Computed values

We ran MS-PBEl on a film, in (001) orientation, of Ta$_2$Rh$_2$In intermetallic (~8 Å thick, indexed on the ordered crystal's axes, outermost Ta replaced by Mo) and found that its calculated band gap is 0.00 eV. When a neutral Ge-site vacancy in tetragonal cobalt aluminum germanide (Co$_2$AlGe) (P4/mmm) (32-atom host supercell, chemical potentials taken from the elemental phases) is calculated with DFT (r2SCAN), the formation energy is 1.33 eV. We ran DFT (r2SCAN) on cubic BaSrZrTaO$_6$ (F$\bar{4}$3m) and found that its density is 7.041 g/cm³, its mean distance to the nearest neighbour is 2.202 Å, its lattice constant a is 8.240 Å, its mean distance from Ba to its 12 nearest neighbours is 2.914 Å and its mean distance from Sr to its 12 nearest neighbours is 2.914 Å. We ran optPBE-vdW on a Ge-on-Sb substitution in alpha-caesium antimony chloride (P$\bar{3}$m1) (1-in-4 replacement) (remark: doubtful: the moment doesn't fit the electron count, so bands are partly filled on this k-mesh) and found that its net spin moment of the cell is 0.555 μB and its largest spin moment on one atom is 0.130 μB. We ran SevenNet-0 (machine-learned potential) on a neutral Mg-on-In antisite defect in rhombohedral magnesium indium nitride (Mg$_2$InN) (R$\bar{3}$m) (28-atom host supercell, chemical potentials taken from the elemental phases) and found that its formation energy is 0.02 eV. When the (110) facet of tetragonal calcium gold germanide (Ca$_5$Au$_4$Ge) (P4/mmm) (7.5 Å slab) is calculated with hybrid DFT (HSE06), the work function is 2.89 eV. We ran SOGGA11 on rhombohedral Au$_4$CuInSn$_6$ intermetallic (R3) and found that its density of states within about 0.4 eV of the Fermi level is 0.393 states/eV per atom. We ran DFT (r2SCAN) on a neutral In-on-Al antisite defect in rhombohedral indium gallium aluminum arsenide (In$_2$Ga$_4$AlAs$_7$) (R3m) (56-atom host supercell, chemical potentials taken from the elemental phases) and found that its formation energy is 0.52 eV. When orthorhombic SnSi$_4$C$_2$Ge$_3$(100) surface (Imm2) (3.5 Å slab) is calculated with PET-MAD-S 1.6 (machine-learned potential), the surface energy is 0.85 J/m². We ran DFT (r2SCAN) on a Na-on-Sr substitution in orthorhombic Sr$_2$Zn$_7$Al intermetallic (C222) (1-in-6 replacement) and found that its density of states within about 0.4 eV of the Fermi level is 0.426 states/eV per atom. When a neutral Y-on-Al antisite defect (8-fold site) in tetragonal Y$_5$PdAl$_4$ intermetallic (P4/mmm) (supercell of 40 atoms) is calculated with DFT (PBEsol), the density of states within about 0.4 eV of the Fermi level is 0.654 states/eV per atom. When the (010) surface of ScZrGa4 (Imm2) (13.1 Å film) is calculated with MVS, the density of states within about 0.2 eV of the Fermi level is 0.468 states/eV per atom. We ran HISS on a neutral Te-on-Bi antisite defect in tetragonal indium bismuth telluride (In$_4$BiTe$_3$) (I4/mmm) (supercell of 32 atoms) and found that its density of states within about 0.4 eV of the Fermi level is 0.329 states/eV per atom. We ran r2SCAN+D3(BJ)-ATM on a Sn-on-Al substitution (site 1 of 5) in trigonal Ga$_3$Al$_5$N$_7$P (P3m1) (1-in-15 replacement) and found that its substitution energy is 5.12 eV. We ran r2SCAN+rVV10 on a neutral Al-site vacancy in cubic AlB$_3$N$_4$ (P$\bar{4}$3m) (64-atom host supercell, chemical potentials taken from the elemental phases) (remark: doubtful: it includes the strain energy of another functional's geometry) and found that its formation energy is 6.56 eV. We ran DFT (r2SCAN) on triclinic BaGe$_7$As$_3$P$_9$ (P1) and found that its volume is 22.5 Å³ per atom.